Calculated properties

crystal, symmetry, case, method, theoretical band gap [eV]
monoclinic ordered InCl0.6I0.4, C2/m, "(100) surface, thickness t = 12.7 Å", WC, 1.9
ordered CaSnAs0.5P0.5, -, "(110)-oriented slab, about 12 Å thick, with yttrium in place of the outermost calcium", DFT-LDA, 0.0
hexagonal Mo2GaB, P6_3/mmc, "(11-20) surface, thickness t = 6.2 Å", DFT (r2SCAN), 0.0
orthorhombic Ca3In3Sn2, Cmcm, "(001) surface, thickness t = 16.3 Å", hybrid DFT (HSE06), 0.0
tetragonal Rh5Zn4Si, P4/mmm, "(110) surface, thickness t = 4.2 Å", r2SCAN+SOC, 0.0
rhombohedral Cs2K2HgSb2, R-3m, "(11-20) surface, thickness t = 6.1 Å", hybrid DFT (HSE06), 1.2
monoclinic CsK2Au3C6, C2/m, -, revPBE0, 3.7
monoclinic Au6Ag2Zn3, C2/m, -, HSE03, 0.0
tetragonal AuTlS2, P4/mbm, "(100) surface, thickness t = 3.7 Å", DFT (PBEsol), 0.2
monoclinic ZrTeS4, C2/m, "freestanding sheet, 5 layers thick", HSE06+D3, 1.6
orthorhombic CaYPt2, Amm2, -, hybrid DFT (HSE06), 0.0
monoclinic Ru3Co2Ni2, Cm, "(010) surface, thickness t = 5.1 Å", HISS, 0.0